First-principles data

formula; space group; case; theory; remark; result; lab value
ordered Ga0.25Al0.75P0.75As0.25; R3m; under uniaxial strain of +2.4% in the [0001] direction, other dimensions fixed; MACE-MPA-0 (machine-learned potential); -; "strain energy E_s 6.265 meV per atom; stress along the uniaxial loading direction (positive for tension) 3.862 GPa"; -
Ga2Se3; R-3c; under 0.5 GPa; PBEsol; -; "cell length a 6.471 Å; unit cell dimension c 17.48 Å; calculated density 5.915 g/cc; mean nearest-neighbour distance 2.520 Å; minimum first-shell distance around Ga 2.520 Å; d_max from Ga to its first coordination shell 2.664 Å"; -
Fe2PtPd; Pmmm; -; MACE-MPA-0 (machine-learned potential); -; average volume per atom 14.1 Å3/atom; -
Al2Ga3N3As2; R3m; -; LDA; -; average volume per atom 14.9 Å3/atom; -
ordered InTe0.25Se0.5S0.25; Fmm2; -; PBEsol; -; calculated bandgap 0.00 eV; -
KBa3Ru2O9; P63/mmc; -; PBE; -; "C44 26.70 GPa; largest atomic spin magnetic moment 1.095 μB; polycrystalline Poisson's ratio ν (Hill average) 0.251; longitudinal wave velocity of the polycrystalline aggregate 4.048 km/s; polycrystalline shear wave velocity 2.336 km/s; θ_D from the mean sound velocity 300.1 K"; -
HfZrCrN3; P3m1; -; AM05; -; total magnetic moment per atom 0.00 Bohr magnetons per atom; -
RbCuMnN2; P-4m2; under 3 GPa; LDA; -; total magnetic moment per atom 0.52 Bohr magnetons per atom; -
In2PAs; P3m1; +3% biaxial strain in the (0001) plane; PBEsol; -; lowest optical-branch frequency at the BZ center (negative for an imaginary mode) 29.62 cm-1; -
NbVO4; I41md; under uniaxial strain of -4.5% in the [001] direction, other dimensions fixed; PBEsol; -; total magnetic moment per atom 0.28 Bohr magnetons per atom; -
CuCl2; Fm-3m; -; SevenNet-0 (machine-learned potential); doubtful: it includes the strain energy of another functional's geometry; energy relative to the P21/c phase 299.6 meV per atom; -
Bi3SbS6; R-3m; -; PBE+D3(BJ); -; formation energy -0.45 eV atom⁻¹; -
Sn4C3Ge; Amm2; -; PET-OMAD-S (machine-learned potential); -; bulk modulus B 97 GPa; -
ordered In0.75Ga0.25P0.25Sb0.75; Pmm2; -; PET-MAD-S 1.6 (machine-learned potential); -; average volume per atom 30.9 Å3/atom; -
Zr3GeO8; Amm2; -; PBEsol; -; formation energy -2.99 eV atom⁻¹; -
Al12P6As3BiSb2; P1; -; PET-OMat-S+D3(BJ) (machine-learned potential); without LO-TO splitting; highest optical phonon frequency at Γ 427 cm-1; -
CaMg2Bi2; P-3m1; -; HSE06@PBE; -; calculated E_g (direct) 1.134 eV; -
Zr3Ge3N8; R3; -; PET-OMat-S+D3(BJ) (machine-learned potential); -; average volume per atom 12.7 Å3/atom; -
Mg2TiMnO6; P4/mmm; -; PBEsol; not the ground state; total magnetic moment per atom 0.30 Bohr magnetons per atom; -
CaHoPd2; Fm-3m; -; PBEsol; not the ground state; "cell length a 6.922 Å; calculated density 8.369 g/cc; mean nearest-neighbour distance 2.997 Å; minimum first-shell distance around Ho 2.997 Å; d_max from Ho to its first coordination shell 2.997 Å"; -
ZnSnO2; -; sheet; PBE+D3(BJ); doubtful; EA 2.10 eV; -
zincblende AlP; F-43m; -; LDA; without LO-TO splitting; highest optical phonon frequency at Γ 444 cm-1; zone-centre TO phonon 54.6 meV (300 K)
CsFeSe2; Immm; non-spin-polarized; PBE; doubtful; "D(E) averaged from about 0.4 eV below to about 0.4 eV above E_F 0.998 states/eV per atom; relative energy vs. the run started from ferromagnetic order 257.2 meV per Fe atom"; -
TiO2-B; -; under uniaxial strain of +1.5% in the [010] direction, other dimensions fixed; PBEsol; doubtful; orientationally averaged effective hole mass (harmonic average) 4.073 mₑ; unstrained TiO2 (anatase, I41/amd): hole mass 0.8 m_e